At the PBEsol+D3(BJ) level, Cd2MgO3 (P-3m1, No. 164) ((0001) biaxial strain, ε∥ = +1.5%, ε⊥ = 0) shows a calculated band gap of 0.52 eV.
According to PBEsol+DMFT, Fe2As2O7 (C2/m, No. 12) (lattice fixed to that of Fe2P2O7) has a calculated band gap of 1.53 eV.
At the r2SCAN0 level, Zn3Hg2Cd3S8 (P3m1, No. 156) (biaxial ε∥ = -2%, (0001) plane) shows a calculated band gap of 2.47 eV.
At the evGW0@r2SCAN level, TiSi2C3 (P3m1) (at 20 GPa) shows a calculated band gap of 1.71 eV.
At the hybrid DFT (HSE06) level, PtRuZrSc (F-43m, No. 216) (biaxial ε∥ = +1%, (001) plane) shows a calculated band gap of 0.00 eV.
According to GAM, Ga2Mg3O6 (R3m, No. 160) has a calculated band gap of 2.85 eV.
According to GW (G₀W₀@HSE06), AlGaB2Sb4 (Pmm2, No. 25) has a calculated band gap of 0.64 eV.
At the hybrid DFT (HSE06) level, Sn2Cr (I4/mmm, No. 139) shows a calculated band gap of 0.49 eV.